First-principles data

1. GaLiGeSiN$_{4}$ [I$\bar{4}$]: r2SCANh calculated smallest direct band-gap energy E$_{g}$,dir 4.59 eV, ρ$_{calc}$ 4.71 g/cm3, energy relative to competing phases 21 meV atom⁻¹
2. Ba3V2O7 [I4/mmm]: r2SCAN+U calculated smallest direct band-gap energy E$_{g}$,dir 0.77 eV, calculated SOC-corrected band gap 0.70 eV
3. TiInF$_{4}$ [P2$_{1}$]: r2SCAN+U calculated smallest direct band-gap energy E$_{g}$,dir 1.25 eV
4. Al$_{2}$LiH$_{7}$ [C2/c]: HSE06 calculated smallest direct band-gap energy E$_{g}$,dir 4.68 eV